Simulation summary

| compound | space group | system | method | frequency at which the normalised accumulated lattice thermal conductivity for 100 nm crystallites reaches 50% [cm^-1] | frequency at which the normalised accumulated lattice thermal conductivity for 100 nm crystallites reaches 90% [cm^-1] |
|---|---|---|---|---|---|
| CaMg₂S₃ | P-3m1, no. 164 | calculated at 600 K | r²SCAN | 133 | 259 |
| Na₅Y₄Si₄O₁₆F | I-4, no. 82 | calculated at 300 K | r²SCAN | 65 | 279 |
| Cu2Al2TeS3 | C2 | at 300 K | r²SCAN | 46 | 104 |
| ErVO4 | I41/a | at 300 K | r²SCAN | 82 | 297 |
| Ba2Bi2O2Te3 | C2/m | at 600 K | r2SCAN+rVV10 | 40 | 275 |
| La₂HfO₅ | Cmcm, no. 63 | calculated at 300 K | r²SCAN | 71 | 212 |
| Ba₂CaCuGa₂F₁₄ | C2/c, no. 15 | calculated at 300 K | r²SCAN | 44 | 199 |
| BeZnGe₂As₄ | I-4, no. 82 | calculated at 600 K | r²SCAN | 68 | 129 |
| Ca2MnGaO5 | Pnma | at 300 K | r2SCAN+U | 82 | 343 |
| MnTi₂SbO₈ | Cmmm, no. 65 | calculated at 600 K | r2SCAN+U | 134 | 353 |
| ZnMoO₄ | P2/c, no. 13 | calculated at 300 K | r²SCAN | 100 | 374 |
| ZnSeO₃ | Pbca, no. 61 | calculated at 300 K | r²SCAN | 51 | 130 |
| juangodoyite Na₂Cu(CO₃)₂ | P2₁/c, no. 14 | calculated at 300 K | r²SCAN | 56 | 157 |
| Zr2Pt2AlSb | I-42d | at 300 K | r²SCAN | 70 | 138 |
| monoclinic Sr₂CaWO₆ | - | calculated at 600 K | r²SCAN | 62 | 262 |
| AgCuIn₂Se₄ | I-42m, no. 121 | calculated at 300 K | r2SCAN+rVV10 | 43 | 94 |